Computed values

Compound	Symmetry	Theory	Calculated lowest direct bandgap [eV]
RbYS2	R3m	DD-RSH-CAM	4.774